Calculated properties

We ran ωB97M-V//ωB97X-D3(BJ) on the gas-phase dissociation GeCp(OH)⁻ (rearranged) → Ge(OH)⁻ + Cp (remark: not checked against measurements) and found that its ΔE_diss(0 K) is 2.51 eV.
We ran ωB97M-V//ωB97X-D3(BJ) on the gas-phase dissociation ZrCl2(NEt2)⁺ (rearranged) → ZrCl2 + NEt2⁺ (rearranged) (remark: not checked against measurements) and found that its ΔE_diss(0 K) is 2.68 eV.
When the gas-phase dissociation SiCl3(acac)⁻ → SiCl2(acac)⁻ (rearranged) + Cl (acac: acetylacetonato) is calculated with ωB97M-V//ωB97X-D3(BJ) (remark: not checked against measurements), the ΔE_diss(0 K) is 3.35 eV.
We ran ωB97M-V//ωB97X-D3(BJ) on the gas-phase dissociation Sn(NHMe)4⁻ → Sn(NHMe)3 + NHMe⁻ (remark: not checked against measurements) and found that its ΔE_diss(0 K) is 2.47 eV.
We ran ωB97M-V//ωB97X-D3(BJ) on the gas-phase reaction BrF₄⁻ → BrF₃ + F⁻ (remark: not checked against measurements) and found that its ΔE_diss(0 K) is 3.03 eV.
We ran ωB97M-V//ωB97X-D3(BJ) on the dissociation of IrOF₂⁻ into IrF₂⁻ and O in the gas phase (remark: not checked against measurements) and found that its ΔE_diss(0 K) is 4.33 eV.
When the gas-phase dissociation [(CuI)2]⁻ (rearranged) → CuI⁻ + CuI is calculated with ωB97M-V//ωB97X-D3(BJ) (remark: not checked against measurements), the ΔE_diss(0 K) is 2.30 eV.
We ran ωB97M-V//ωB97X-D3(BJ) on the gas-phase dissociation Hf(SiH3)4⁻ → Hf(SiH3)3⁻ + SiH3 (remark: not checked against measurements; a ground state's spin is unsure; spin-contaminated) and found that its ΔE_diss(0 K) is 3.14 eV.
We ran ωB97M-V//ωB97X-D3(BJ) on the gas-phase reaction RhF₂Cl⁻ → RhFCl + F⁻ (remark: not checked against measurements; a ground state's spin is unsure) and found that its ΔE_diss(0 K) is 3.26 eV.
When the gas-phase dissociation InMe(nPr)⁺ → InMe + nPr⁺ (rearranged) is calculated with ωB97M-V//ωB97X-D3(BJ) (remark: not checked against measurements), the ΔE_diss(0 K) is 2.36 eV.
We ran ωB97M-V//ωB97X-D3(BJ) on the gas-phase dissociation AlCl2(hfac)⁻ → AlCl2⁻ + hfac (hfac: hexafluoroacetylacetonato) (remark: not checked against measurements) and found that its ΔE_diss(0 K) is 6.42 eV.
When the gas-phase dissociation BCl2(Me-amd)⁻ → BCl2 + Me-amd⁻ (Me-amd: N,N'-dimethylacetamidinato) is calculated with ωB97M-V//ωB97X-D3(BJ) (remark: not checked against measurements), the ΔE_diss(0 K) is 3.82 eV.
When the gas-phase dissociation RuO2I⁺ → RuO2 + I⁺ is calculated with ωB97M-V//ωB97X-D3(BJ) (remark: not checked against measurements; includes a large, rough spin-orbit shift; a ground state's spin is unsure), the ΔE_diss(0 K) is 2.37 eV.
We ran ωB97M-V//ωB97X-D3(BJ) on the gas-phase dissociation SnCl4(SMe2)⁺ (in loosely held pieces) → SnCl4 + Me2S⁺ (remark: not checked against measurements) and found that its ΔE_diss(0 K) is 0.37 eV.
We ran ωB97M-V//ωB97X-D3(BJ) on the gas-phase reaction CCl₂⁻ → CCl + Cl⁻ (remark: not checked against measurements) and found that its ΔE_diss(0 K) is 1.30 eV.
We ran ωB97M-V//ωB97X-D3(BJ) on the gas-phase dissociation ZrCl4(C2H4)⁺ (in loosely held pieces) → ZrCl4⁺ + C2H4 (remark: not checked against measurements; DFT may falsely share the charge between the ion's pieces) and found that its ΔE_diss(0 K) is 1.76 eV.
We ran ωB97M-V//ωB97X-D3(BJ) on the gas-phase dissociation RuH2(CO)4⁺ (rearranged) → RuH(CO)4⁺ + H (remark: not checked against measurements) and found that its ΔE_diss(0 K) is 1.89 eV.
We ran ωB97M-V//ωB97X-D3(BJ) on the gas-phase reaction MoF₂Cl₄⁻ → MoF₂Cl₃ + Cl⁻ (remark: not checked against measurements; far from the other functionals) and found that its ΔE_diss(0 K) is 2.80 eV.
When loss of OH⁺ from gaseous MoF₂(OH)⁺ to leave neutral MoF₂ is calculated with ωB97M-V//ωB97X-D3(BJ) (remark: not checked against measurements), the ΔE_diss(0 K) is 8.71 eV.
We ran ωB97M-V//ωB97X-D3(BJ) on the gas-phase dissociation ScCl3(NCMe)⁺ → ScCl3⁺ + MeCN (NCMe: acetonitrile) (remark: not checked against measurements) and found that its ΔE_diss(0 K) is 2.53 eV.
When the gas-phase dissociation V(O)Me2⁻ → VMe2⁻ + O is calculated with ωB97M-V//ωB97X-D3(BJ) (remark: not checked against measurements; unsure, as CCSD(T) disagrees), the ΔE_diss(0 K) is 7.32 eV.
We ran ωB97M-V//ωB97X-D3(BJ) on the gas-phase dissociation Te(OMe)2⁺ → Te(OMe)⁺ + OCH3 (remark: not checked against measurements) and found that its ΔE_diss(0 K) is 2.67 eV.
We ran ωB97M-V//ωB97X-D3(BJ) on the gas-phase dissociation CH2NHMe⁺ → MeN=CH2⁺ + H (parent molecule: methylaminomethyl radical) (remark: not checked against measurements) and found that its ΔE_diss(0 K) is 4.68 eV.
We ran ωB97M-V//ωB97X-D3(BJ) on the dissociation of POI⁻ into PI⁻ and O in the gas phase (remark: not checked against measurements) and found that its ΔE_diss(0 K) is 6.60 eV.